| Crystal | Symmetry | System | Functional | Remark | Result | experiment |
|---|---|---|---|---|---|---|
| CoNi2Sn4 | R-3m | - | MACE-MPA-0 (machine-learned potential) | - | Voigt–Reuss–Hill shear modulus 40.93 GPa; VRH-averaged elastic modulus E 107.9 GPa; stiffness matrix element C11 145.1 GPa; stiffness matrix element C12 79.83 GPa; stiffness matrix element C13 75.26 GPa; stiffness matrix element C33 137.1 GPa | - |
| cubic lanthanum pyrosilicate (La<sub>2</sub>Si<sub>2</sub>O<sub>7</sub>) | Fd-3m | - | MACE-MPA-0 (machine-learned potential) | - | Voigt–Reuss–Hill shear modulus 98.21 GPa; VRH-averaged elastic modulus E 252.5 GPa; stiffness matrix element C11 320.2 GPa; stiffness matrix element C12 134.0 GPa; stiffness matrix element C44 101.8 GPa; polycrystalline Poisson's ratio ν (Hill average) 0.285 | - |
| orthorhombic Ti<sub>2</sub>Ni<sub>3</sub> | Cmcm | - | MEAM (force field) | doubtful: it relaxed to a cell whose proportions differ from the given one's by over 8% | Voigt–Reuss–Hill shear modulus 49.85 GPa; VRH-averaged elastic modulus E 133.3 GPa; polycrystalline Poisson's ratio ν (Hill average) 0.337; longitudinal sound velocity v<sub>l</sub> (polycrystalline) 5.416 km/s; aggregate shear-wave velocity V<sub>S</sub> 2.686 km/s; Debye temperature derived from elastic moduli 381.1 K | - |
| rhombohedral Co<sub>2</sub>NiMoO<sub>6</sub> | R3 | - | SevenNet-0 (machine-learned potential) | - | Voigt–Reuss–Hill shear modulus 43.39 GPa; VRH-averaged elastic modulus E 117.9 GPa; stiffness matrix element C11 205.0 GPa; stiffness matrix element C12 118.0 GPa; stiffness matrix element C13 106.8 GPa; stiffness matrix element C33 185.2 GPa | - |
| TaPtGe | Pnma | - | PET-OMat-S (machine-learned potential) | - | Voigt–Reuss–Hill shear modulus 55.78 GPa; VRH-averaged elastic modulus E 152.3 GPa; polycrystalline Poisson's ratio ν (Hill average) 0.365; longitudinal sound velocity v<sub>l</sub> (polycrystalline) 4.157 km/s; aggregate shear-wave velocity V<sub>S</sub> 1.915 km/s; Debye temperature derived from elastic moduli 253.2 K | - |
| orthorhombic TaMoN<sub>2</sub> | Pmma | - | PET-OMAD-S (machine-learned potential) | - | Voigt–Reuss–Hill shear modulus 167.1 GPa; VRH-averaged elastic modulus E 428.2 GPa; polycrystalline Poisson's ratio ν (Hill average) 0.282; longitudinal sound velocity v<sub>l</sub> (polycrystalline) 6.634 km/s; aggregate shear-wave velocity V<sub>S</sub> 3.657 km/s; Debye temperature derived from elastic moduli 560.7 K | - |
| tetragonal Ni<sub>4</sub>CoAl<sub>5</sub> | P4/mmm | - | SevenNet-0 (machine-learned potential) | - | Voigt–Reuss–Hill shear modulus 44.77 GPa; VRH-averaged elastic modulus E 123.6 GPa; stiffness matrix element C11 198.4 GPa; stiffness matrix element C12 157.6 GPa; stiffness matrix element C13 158.7 GPa; stiffness matrix element C33 204.1 GPa | - |
| Mo15Ru | Pm-3m | - | PET-OMat-S (machine-learned potential) | - | Voigt–Reuss–Hill shear modulus 107.2 GPa; VRH-averaged elastic modulus E 280.9 GPa; stiffness matrix element C11 417.7 GPa; stiffness matrix element C12 160.3 GPa; stiffness matrix element C44 94.89 GPa; polycrystalline Poisson's ratio ν (Hill average) 0.310 | - |
| hexagonal SrAgAs | P-6m2 | - | PET-OMAD-S (machine-learned potential) | - | Voigt–Reuss–Hill shear modulus 30.15 GPa; VRH-averaged elastic modulus E 76.11 GPa; stiffness matrix element C11 125.6 GPa; stiffness matrix element C12 51.26 GPa; stiffness matrix element C13 18.71 GPa; stiffness matrix element C33 77.04 GPa | - |
| monoclinic NiAu<sub>5</sub>In<sub>4</sub> | C2/m | - | PET-OMat-S (machine-learned potential) | - | Voigt–Reuss–Hill shear modulus 18.23 GPa; VRH-averaged elastic modulus E 50.81 GPa; polycrystalline Poisson's ratio ν (Hill average) 0.394; longitudinal sound velocity v<sub>l</sub> (polycrystalline) 2.971 km/s; aggregate shear-wave velocity V<sub>S</sub> 1.243 km/s; Debye temperature derived from elastic moduli 151.3 K | - |
| cubic NbWCr<sub>2</sub> | Fm-3m | - | MACE-MPA-0 (machine-learned potential) | - | Voigt–Reuss–Hill shear modulus 71.82 GPa; VRH-averaged elastic modulus E 199.5 GPa; stiffness matrix element C11 507.6 GPa; stiffness matrix element C12 194.3 GPa; stiffness matrix element C44 40.00 GPa; polycrystalline Poisson's ratio ν (Hill average) 0.389 | - |
| tetragonal MoFe<sub>2</sub>Pt<sub>3</sub> | P4/mmm | - | EAM (force field) | - | Voigt–Reuss–Hill shear modulus 49.63 GPa; VRH-averaged elastic modulus E 137.6 GPa; stiffness matrix element C11 322.7 GPa; stiffness matrix element C12 131.6 GPa; stiffness matrix element C13 185.1 GPa; stiffness matrix element C33 204.2 GPa | - |
| trigonal MgPb<sub>3</sub>Sn<sub>2</sub>Se<sub>6</sub> | P3m1 | - | PET-OMat-S (machine-learned potential) | - | Voigt–Reuss–Hill shear modulus 22.66 GPa; VRH-averaged elastic modulus E 58.62 GPa; stiffness matrix element C11 70.78 GPa; stiffness matrix element C12 29.25 GPa; stiffness matrix element C13 38.59 GPa; stiffness matrix element C33 72.59 GPa | - |
| trigonal ScAl<sub>3</sub>S<sub>4</sub>F<sub>4</sub> | P3m1 | same cell size and shape as Al<sub>3</sub>GaS<sub>4</sub>F<sub>4</sub> | r²SCAN+D3(BJ) | - | Voigt–Reuss–Hill shear modulus 13.41 GPa; VRH-averaged elastic modulus E 36.20 GPa; stiffness matrix element C11 86.57 GPa; stiffness matrix element C12 42.20 GPa; stiffness matrix element C13 30.16 GPa | - |
| Sr2YO3 | P-3m1 | P-3m1 order with 17% unlike pairs | SevenNet-l3i5 (machine-learned potential) | - | Voigt–Reuss–Hill shear modulus 46.08 GPa; VRH-averaged elastic modulus E 118.0 GPa; stiffness matrix element C11 148.7 GPa; stiffness matrix element C12 57.81 GPa; stiffness matrix element C13 58.27 GPa; stiffness matrix element C33 160.8 GPa | - |
| orthorhombic ordered Sr<sub>0.5</sub>Ca<sub>0.5</sub>PbTe<sub>2</sub> | Imma | 62% unlike-species pairs, Imma ordering | PET-OMat-S (machine-learned potential) | - | Voigt–Reuss–Hill shear modulus 20.37 GPa; VRH-averaged elastic modulus E 51.43 GPa; highest zone-center phonon frequency of the computed cell 156.0 cm^-1; energy relative to the P2/m ordering -9.100 meV atom⁻¹; polycrystalline Poisson's ratio ν (Hill average) 0.263; longitudinal sound velocity v<sub>l</sub> (polycrystalline) 3.209 km/s | - |
| Ti3VCrN5 | R3m | - | PET-OMat-S (machine-learned potential) | - | Voigt–Reuss–Hill shear modulus 142.0 GPa; VRH-averaged elastic modulus E 359.0 GPa; stiffness matrix element C11 447.0 GPa; stiffness matrix element C12 159.6 GPa; stiffness matrix element C13 172.9 GPa; stiffness matrix element C33 377.7 GPa | - |
| tetragonal SrAu<sub>3</sub>Sn | P4/nmm | - | SevenNet-0 (machine-learned potential) | - | Voigt–Reuss–Hill shear modulus 11.79 GPa; VRH-averaged elastic modulus E 33.23 GPa; stiffness matrix element C11 62.21 GPa; stiffness matrix element C12 53.46 GPa; stiffness matrix element C13 67.56 GPa; stiffness matrix element C33 109.5 GPa | - |
| cubic barium boride (BaB<sub>6</sub>) | Pm-3m | - | r²SCAN | - | Voigt–Reuss–Hill shear modulus 138.9 GPa; VRH-averaged elastic modulus E 318.1 GPa; stiffness matrix element C11 395.2 GPa; stiffness matrix element C12 26.65 GPa; stiffness matrix element C44 114.8 GPa; polycrystalline Poisson's ratio ν (Hill average) 0.145 | Young's modulus = 385 GPa (298 K) |
| Pb3AsClBr2 | P4/mmm | - | LDA | doubtful: differences from other cells or methods may come from unequal k-meshes, smearings or other settings | Voigt–Reuss–Hill shear modulus 20.45 GPa; VRH-averaged elastic modulus E 53.25 GPa; stiffness matrix element C11 116.9 GPa; stiffness matrix element C12 10.69 GPa; stiffness matrix element C13 7.85 GPa; stiffness matrix element C33 117.2 GPa | - |
| rhombohedral carbon oxysulfide (COS) | R3m | - | MACE-MPA-0+D3(BJ) (machine-learned potential) | - | Voigt–Reuss–Hill shear modulus 2.93 GPa; VRH-averaged elastic modulus E 7.84 GPa; stiffness matrix element C11 11.22 GPa; stiffness matrix element C12 6.55 GPa; stiffness matrix element C13 2.28 GPa; stiffness matrix element C33 29.85 GPa | - |
| monoclinic ordered KIn<sub>0.5</sub>Ga<sub>0.5</sub>Sb | Cm | - | GGA-PBEsol | - | Voigt–Reuss–Hill shear modulus 8.74 GPa; VRH-averaged elastic modulus E 23.22 GPa; polycrystalline Poisson's ratio ν (Hill average) 0.329; longitudinal sound velocity v<sub>l</sub> (polycrystalline) 2.867 km/s; aggregate shear-wave velocity V<sub>S</sub> 1.447 km/s; Debye temperature derived from elastic moduli 149.7 K | - |
| monoclinic ordered Cs<sub>0.5</sub>Rb<sub>0.5</sub>O | C2/c | - | SevenNet-l3i5 (machine-learned potential) | - | Voigt–Reuss–Hill shear modulus 10.83 GPa; VRH-averaged elastic modulus E 28.42 GPa; polycrystalline Poisson's ratio ν (Hill average) 0.312; longitudinal sound velocity v<sub>l</sub> (polycrystalline) 3.079 km/s; aggregate shear-wave velocity V<sub>S</sub> 1.610 km/s; Debye temperature derived from elastic moduli 183.7 K | - |
| hexagonal La<sub>2</sub>PtAs<sub>2</sub> | P6<sub>3</sub>/mmc | - | PET-OMAD-S (machine-learned potential) | - | Voigt–Reuss–Hill shear modulus 31.22 GPa; VRH-averaged elastic modulus E 83.68 GPa; stiffness matrix element C11 138.3 GPa; stiffness matrix element C12 85.90 GPa; stiffness matrix element C13 66.30 GPa; stiffness matrix element C33 96.44 GPa | - |
| cubic platinum ditelluride (PtTe<sub>2</sub>) | Pa-3 | - | LDA | - | Voigt–Reuss–Hill shear modulus 32.60 GPa; VRH-averaged elastic modulus E 89.03 GPa; stiffness matrix element C11 151.5 GPa; stiffness matrix element C12 89.77 GPa; stiffness matrix element C44 33.80 GPa; polycrystalline Poisson's ratio ν (Hill average) 0.365 | - |
| hexagonal W<sub>4</sub>AuGeC<sub>2</sub> | P-6m2 | - | SevenNet-0 (machine-learned potential) | - | Voigt–Reuss–Hill shear modulus 56.84 GPa; VRH-averaged elastic modulus E 156.5 GPa; stiffness matrix element C11 258.2 GPa; stiffness matrix element C12 150.0 GPa; stiffness matrix element C13 199.1 GPa; stiffness matrix element C33 349.5 GPa | - |
| hexagonal barium monoselenide (BaSe) | P6<sub>3</sub>/mmc | - | BEEF-vdW | - | Voigt–Reuss–Hill shear modulus 18.11 GPa; VRH-averaged elastic modulus E 45.93 GPa; stiffness matrix element C11 52.27 GPa; stiffness matrix element C12 24.08 GPa; stiffness matrix element C13 16.77 GPa | - |
| monoclinic Cd<sub>2</sub>Zn<sub>4</sub>SSe<sub>5</sub> | Cm | - | PET-MAD-S 1.6 (machine-learned potential) | - | Voigt–Reuss–Hill shear modulus 24.36 GPa; VRH-averaged elastic modulus E 64.10 GPa; polycrystalline Poisson's ratio ν (Hill average) 0.316; longitudinal sound velocity v<sub>l</sub> (polycrystalline) 4.150 km/s; aggregate shear-wave velocity V<sub>S</sub> 2.154 km/s; Debye temperature derived from elastic moduli 248.6 K | - |
| hexagonal Ag<sub>12</sub>Al<sub>5</sub>In | P-62m | - | MACE-MPA-0 (machine-learned potential) | - | Voigt–Reuss–Hill shear modulus 28.85 GPa; VRH-averaged elastic modulus E 77.81 GPa; stiffness matrix element C11 135.9 GPa; stiffness matrix element C12 71.06 GPa; stiffness matrix element C13 58.34 GPa; stiffness matrix element C33 125.0 GPa | - |
| cubic scandium monobismuthide (ScBi) | P2<sub>1</sub>3 | - | PET-OMAD-S (machine-learned potential) | - | Voigt–Reuss–Hill shear modulus 35.69 GPa; VRH-averaged elastic modulus E 90.91 GPa; stiffness matrix element C11 124.3 GPa; stiffness matrix element C12 38.22 GPa; stiffness matrix element C44 31.49 GPa; polycrystalline Poisson's ratio ν (Hill average) 0.274 | - |
| rhombohedral CdGaSbSe | R3m | - | GGA-PBEsol | - | Voigt–Reuss–Hill shear modulus 23.47 GPa; VRH-averaged elastic modulus E 61.11 GPa; stiffness matrix element C11 87.30 GPa; stiffness matrix element C12 34.20 GPa; stiffness matrix element C13 30.30 GPa; stiffness matrix element C33 98.41 GPa | - |
| rhombohedral Ga<sub>5</sub>B<sub>2</sub>P<sub>4</sub>Sb<sub>3</sub> | R3m | - | MACE-MPA-0 (machine-learned potential) | - | Voigt–Reuss–Hill shear modulus 34.84 GPa; VRH-averaged elastic modulus E 90.21 GPa; stiffness matrix element C11 123.0 GPa; stiffness matrix element C12 45.37 GPa; stiffness matrix element C13 45.82 GPa; stiffness matrix element C33 140.4 GPa | - |